Simulation summary

formula  space group  case  functional  remark  result
aqueous oxidation of the Si-H bond of Si(OSiH3)3-H (a cluster model of silicon's native oxide) by ClO⁻  -  3 further explicit waters, etchant at 1 mol/L, multistep oxidation  B3LYP-D4/C-PCM  this method missed its lab check  Gibbs free energy increase at 25 °C between the two points that define the ωB97M-V barrier 61.0 kJ/mol
a-In–Ga–Zn–O with cation ratio In:Ga:Zn = 1:4:1  -  O atom (bonded to 1 In and 2 Ga at 1.80 to 2.50 Å), defect-free, quenched sample 1  r²SCAN with semicore states  such values missed their lab check; a learned potential made the glass  oxygen-17 quadrupolar coupling C_Q 5.34 MHz
W(110) with its terrace covered by 3.5 Cl per nm²  -  etch step *WOCl2 + *Cl → WOCl3(g) (the W is an adatom, and takes Cl from the terrace), 1.13 nm² cell  transition-state theory on rev-vdW-DF2//r²SCAN+rVV10  not checked against measurements; a higher saddle may lie on the way; the products lie above the transition state  log10(k [s⁻¹]) of the activated step at 25 °C 3.1; log10(k [s⁻¹]) of the activated step at 250 °C 7.0; log10(k [s⁻¹]) of the activated step at 600 °C 9.1
the gas-phase reaction SiH3N(CH3)2 → SiH2N(CH3)2 + H  -  -  a collision-limit estimate on ωB97M-V//PBE0-D3(BJ) with Lindemann falloff  not checked against measurements  log10 of the upper limit to the rate constant in s⁻¹ at 300 °C in 100 Pa of N₂ -17.4
substitutional F at the O site in amorphous Ga₂O₃  -  charge -1, as a fluoride ion, with two electrons trapped near it, with F bonded to Ga at 1.90 Å, Ga at 2.01 Å  r²SCAN  a learned potential made the glass  largest harmonic vibrational wavenumber with only the defect atoms free to move 401 1/cm; atoms-in-molecules (AIM) charge on that fluorine atom -0.81 e
Si(001) with an overlayer of Si₄O₅N₂  -  N atom (bonded to 3 Si at 1.70 to 1.73 Å; 6.1 Å from the defect's centre; 1.9 Å into the amorphous Si4O5N2 from the interface) at a Si vacancy (charge -1; spin moment 1 μB; 1.8 Å into the Si from the interface) in a stack  r²SCAN ΔSCF on HSE06 geometries  atoms' shifts narrowly missed their lab check; one small model of the interface; the mean of any spin-split line  N 1s core-level shift with respect to the mean binding energy in the interior of a-Si₄O₅N₂ without the defect -0.99 eV
Si₃N₄ in non-crystalline form  -  one He atom, at one cell's lowest site, centred 2.7 Å from the nearest atom of the undisturbed glass, closest contact He to N 2.71 Å  r²SCAN+rVV10  not checked against measurements; a learned potential made the glass  incorporation energy relative to the isolated gas species (negative if bound) 0.06 eV; zero-point energy correction to the solution energy 0.04 eV
reaction Me-amd* → CH3CNCH3* + CH3N* on Al-terminated RuAl(100)  -  Me-amd: N,N'-dimethylacetamidinate  harmonic transition-state theory on RPBE//rev-vdW-DF2  -  log10 of the forward rate constant in s⁻¹ at 200 °C -1.6; log10 of the forward rate constant in s⁻¹ at 300 °C 0.9; log10 of the forward rate constant in s⁻¹ at 400 °C 2.6; log10 of the backward rate constant in site⁻¹ s⁻¹ at 300 °C and unit coverages 6.4
4H-silicon carbide  -  oxygen-fluorine pair (Oᵢ–Fᵢ), 4H polytype, charge 0, spin 1/2, about Cs symmetry, nucleus: C with 4 Si at 1.89 to 1.91 Å, 2.79 Å from the atom with the most spin  PBEsol on HSE06 geometries  this charge is never the stable one  isotropic ¹³C hyperfine coupling constant 60.2 MHz; ¹³C anisotropic hyperfine parameter b (A∥ = a + 2b) 8.90 MHz; local spin population from Voronoi analysis 0.095 electrons
gas-phase reaction Ru(C2H5)Cp(CO) + B(OH)(OSiH3)2 → RuH(OB(OSiH3)2)(C2H5)Cp(CO)  -  second reactant: a molecular model of boron's hydroxyl; surface modeled: silica  PW6B95-D3(BJ)//ωB97X-D3(BJ)  not checked against measurements; a species has a lower, rearranged form  enthalpy change of the reaction at 298 K 38.5 kJ/mol
the gas-phase oxidative addition Pt(CH3)2(cod) + H2O → PtH(CH3)2(cod)(OH)  -  cod: 1,5-cyclooctadiene  ωB97M-V//ωB97X-D3(BJ)  this method missed its lab check on transition metals' reaction enthalpies; the path may end in a higher isomer of the product  enthalpy change of the reaction at 298 K 97.5 kJ/mol; Gibbs free energy of reaction at 100 °C and 1 bar 152.7 kJ/mol; Gibbs free energy of reaction at 200 °C and 1 bar 167.4 kJ/mol; Gibbs free energy of reaction at 300 °C and 1 bar 182.1 kJ/mol; Gibbs free energy of reaction at 400 °C and 1 bar 196.5 kJ/mol
surface reaction CO₂_ads → CO_ads + O_ads on Rh(111) with 9.9 × 10¹⁴ cm⁻² of preadsorbed O  -  1.01 nm² cell  optB88-vdW//rev-vdW-DF2  the same calculation in rev-vdW-DF2 missed its lab check on clean surfaces' barriers; the layer rearranges into a higher form than its reference, and a lower one may exist; the search may have missed a lower arrangement of the layer  activation energy from the adsorbed reactant 2.39 eV; reverse activation barrier from the separately adsorbed products 0.92 eV; E_TS relative to the gas-phase reactant 2.09 eV; TS energy shift, covered minus clean surface, gas-referenced 1.79 eV
[Cr(NH₃)(OH)(H₂O)₄]2+ (solvent: water)  -  octahedral, quartet  B3LYP-D4/C-PCM with no outer waters  -  d(Cr–NH3) 2.058 Å; length of the Cr–O(H) bond 1.859 Å; d_min(Cr–OH2) 2.025 Å; Cr–H2O bond length (max) 2.084 Å
gas-phase dissociation As(OMe)⁻ → As⁻ + OCH3  -  -  ωB97M-V//ωB97X-D3(BJ)  not checked against measurements  energy change on dissociation at 0 K 2.78 eV
oxygen vacancy (V_O) in amorphous gallium zinc oxide with Ga:Zn = 1:2  -  156-atom sample no. 1, Fermi level at the conduction band minimum, against ½O2  HISS  a learned potential made the glass; not checked against measurements  minimum formation energy among the sites for charge +2 3.76 eV; minimum formation energy among the sites for charge 0 3.11 eV
process Ta(SiH₃)Cl₄(g) + e⁻ → Ta(SiH₃)Cl₃(g) + Cl⁺(g) + 2e⁻  -  -  ωB97M-V//ωB97X-D3(BJ)  not checked against measurements  thermochemical threshold at 0 K 16.78 eV
the reaction Mo(N(CH3)2)4(g) + 4 CH3OH(g) → Mo(s) + 4 HCN(g) + 4 CO(g) + 12 H2(g) + 4 CH3(g)  -  -  r²SCAN+rVV10//rev-vdW-DF2  this method missed its lab check, putting depositions too far uphill  electronic energy of reaction 20.65 eV; ΔG at 200 °C with each gas at 1 bar 4.70 eV; ΔG at 300 °C with each gas at 1 bar 2.10 eV; ΔG at 400 °C with each gas at 1 bar -0.54 eV
gas-phase DI process e⁻ + AlH₂(SiH₃) → 2e⁻ + AlH₂⁺ + SiH₃  -  -  PBE0-D3(BJ)//ωB97X-D3(BJ)  not checked against measurements  thermochemical threshold at 0 K 10.08 eV
AlN  P63mc  ordered alloy with Y on 1 of 6 Al sites, wurtzite structure, neutral Al5YN6 cell of symmetry P31m, in tension along [0001], other stresses relaxed  r²SCAN  -  interatomic distance of the most elongated Al-N neighbor pair at 12.5% strain in tension 2.149 Å; interatomic distance of the most elongated Al-N neighbor pair at 14.3% strain in tension 2.258 Å; interatomic distance of the most elongated Al-N neighbor pair at 15% strain in tension 2.307 Å; interatomic distance of the most elongated Al-N neighbor pair at 15.6% strain in tension 2.358 Å; interatomic distance of the most elongated Al-N neighbor pair at 16.2% strain in tension 2.464 Å
monoclinic P21/c HfO₂ doped with 6.25% Si on the cation sites  -  clamped to the polar phase's (001) plane at -2% biaxial strain, in its own lowest orientation, one quasi-random Hf30Si2O64 cell  r²SCAN+rVV10  -  effective coordination number of Si 5.4; mean bond length around Si 1.813 Å; effective coordination number of Hf 6.5; mean bond length around Hf 2.106 Å; effective coordination number of O 3.2; mean bond length around O 2.075 Å
Si(001)-(2×1)-Cl surface, one Ge atom located just below the surface reaction site  -  reaction GeH4(g) + Cl* → H* + GeH3Cl(g) (exchange with a surface group; the two bonds swap partners) at a surface Si atom, 2.36 nm² cell  transition-state theory on ωB97M-V//r²SCAN+rVV10  not checked against measurements  log10 of the reaction rate per free site in s⁻¹ from the gas at 1 Torr and 400 °C -9.1; log10 of the reaction rate per free site in s⁻¹ from the gas at 1 Torr and 600 °C -6.3; log10 of the reaction rate per free site in s⁻¹ from the gas at 1 Torr and 800 °C -4.5; log10 of the reaction rate per free site in s⁻¹ from the gas at 1 Torr and 1000 °C -3.2
bare C54-phase TiSi₂(001)  -  surface Ti atom (bonded to 7 Si, and to F of the adsorbate; level with the adsorbate-free surface's top heavy atom) beside intact adsorbed SiF4, coverage 0.64 per nm²  PBEsol ΔSCF on r²SCAN+rVV10 geometries  its lab check passed, but had no case like this; the thin slab distorts; the surface is metastable, as it has a lower form; a bond of the surface opens  Ti 2p3/2 binding energy shift relative to the substrate peak 0.73 eV
InN  P63mc  Mn on In's site at the inversion domain boundary of the type IDB* on (10-10), charge -1  r²SCAN  the charge may not stay on the guest  μ(Mn) at the nearest site to the fault plane 4.16 μB; magnetic moment of Mn far from the fault 4.20 μB
Cu + Sr system (two neutral atoms in free space)  -  lowest electronic state found, relative to the separate atoms  scalar-relativistic r²SCAN  not checked against measurements  pair interaction energy at an interatomic distance of 1.2 Å 45.58 eV; pair interaction energy at an interatomic distance of 1.3 Å 29.04 eV; pair interaction energy at an interatomic distance of 1.4 Å 18.49 eV; pair interaction energy at an interatomic distance of 1.5 Å 11.76 eV; pair interaction energy at an interatomic distance of 1.6 Å 7.461 eV; pair interaction energy at an interatomic distance of 1.8 Å 2.618 eV
gaseous MoO2(OiPr)  -  name: isopropoxodioxomolybdenum  binary-encounter-Bethe (BEB) theory on Hartree-Fock orbitals with an ωB97M-V threshold  not checked against measurements; Hartree-Fock's electronic state may differ from DFT's  Maxwell-averaged electron ionisation rate coefficient ⟨σv⟩ at T_e = 2 eV 1.9e-16 m³/s; Maxwell-averaged electron ionisation rate coefficient ⟨σv⟩ at T_e = 3 eV 1.8e-15 m³/s; Maxwell-averaged electron ionisation rate coefficient ⟨σv⟩ at T_e = 5 eV 1.4e-14 m³/s; Maxwell-averaged electron ionisation rate coefficient ⟨σv⟩ at T_e = 10 eV 8.5e-14 m³/s
S + Ba system (two neutral atoms in free space)  -  lowest electronic state found, spin-unrestricted  scalar-relativistic CCSD(T)  unlike r2SCAN's  net unpaired electron count at an internuclear distance of 1.3 Å 0.00
an isolated pair of neutral Zn and Ru atoms  -  lowest electronic state found, relative to the separate atoms  scalar-relativistic Hartree-Fock  not checked against measurements  pair interaction energy at an interatomic distance of 0.3 Å 8361.2 eV; pair interaction energy at an interatomic distance of 0.35 Å 5621.2 eV; pair interaction energy at an interatomic distance of 0.4 Å 3889.4 eV; pair interaction energy at an interatomic distance of 0.45 Å 2790.9 eV; pair interaction energy at an interatomic distance of 0.5 Å 2052.7 eV; pair interaction energy at an interatomic distance of 0.6 Å 1071.2 eV
YPdTl  P-62m  r2SCAN structure  HSE06 + Boltzmann transport with a constant relaxation time  the same calculation in r2SCAN missed its lab check on Hall coefficients for a constant mean free path; a component's sign depends on the scattering that is assumed; so anisotropic that a polycrystal's value can lie far from the mean  ordinary Hall coefficient for B ∥ a and ω_cτ ≪ 1 at 295 K (R_H < 0 for electrons) 1.82 ×10⁻¹⁰ m³/C; low-field ordinary R_H (295 K, H ∥ c) 15.7 ×10⁻¹⁰ m³/C; directionally averaged low-field Hall coefficient R_0 at T = 295 K 6.46 ×10⁻¹⁰ m³/C
CH₂CC(O)CHCCC/Ir(211)  -  -  rev-vdW-DF2  -  closest C(ads)–Ir(surf) contact 1.94 Å; maximum C–C bond distance in the adsorbate 1.51 Å; intra-adsorbate C–O bond length 1.22 Å
amorphous SiO2 with 4.1 OH per nm²  -  reaction PH2(tBu) → C4H10P* + H* (by P-H scission, with the H going to the surface's O, opening one of the surface's Si-O bonds; PH2(tBu) = (tert-butyl)phosphine), 1.45 nm² cell  r²SCAN+rVV10  one patch of a glass that a learned potential made; the slab has a lower form  H–O separation at the saddle point for the bond that forms 1.25 Å; P–Si separation at the saddle point for the bond that forms 2.32 Å; d_TS(P–H) of the bond cleaved in the reaction 1.65 Å; d_TS(O–Si) of the bond cleaved in the reaction 1.95 Å; TS imaginary frequency (lower bound) 1154 1/cm
gaseous CoI⁺  -  quartet, cation of: cobalt monoiodide  B2GP-PLYP-D3(BJ)//ωB97X-D3(BJ)  the doublet is spin-contaminated, so the true gap may differ much  doublet-state electronic energy with respect to the quartet state 0.29 eV
bond scission in a free GaH(NH₂)₂ molecule to form GaH(NH₂) and NH₂  -  -  ωB97M-V//ωB97X-D3(BJ)  not checked against measurements  bond cleavage energy at 0 K 3.87 eV